First-principles data

According to DFT (PBEsol), tetragonal BaZn3Al4 (P4/mmm) has a density of states within about 0.2 eV of the Fermi level of 0.354 states/eV per atom, a shear modulus (Hill average) of 39.22 GPa, a Young's modulus (Hill average) of 97.76 GPa, an elastic constant C11 of 109.5 GPa, an elastic constant C12 of 40.17 GPa and an elastic constant C13 of 38.99 GPa.